Calculated properties

Compound  Symmetry  Method  Remark  Magnetic moment [Bohr magnetons per atom]
LaHg2  No. 191  r²SCAN  -  0.08
ScF3 (scandium(III) fluoride)  No. 163  r²SCAN  -  0.00
GaSn2Sb  I-42d  r²SCAN+rVV10  -  0.00
Hf2Os6B  No. 225  r²SCAN  -  0.00
TiTa2Fe2GeC3  No. 123  r²SCAN  -  0.00
Ag2HfGeO5  No. 2  r²SCAN  -  0.00
CaIr5Si3  No. 123  r²SCAN  -  0.00
FeP2TeO8  No. 2  r²SCAN+U  -  0.00
Al2GeS  I-42d  r²SCAN+rVV10  -  0.00
AlRhO3  No. 194  r²SCAN  -  0.00
Mn2Ni2SiSb  I-42d  r²SCAN  -  1.21
Co4Pt5Sb  No. 83  r²SCAN  -  0.94
NiV2O5  No. 15  r²SCAN+U  the magnetic order is undecided  0.50
MgMnScO4  No. 10  r²SCAN+U  -  0.00
Mn5Fe5Si6  No. 38  r²SCAN  -  1.52
Na3BO3 (trisodium orthoborate)  No. 14  r²SCAN  -  0.00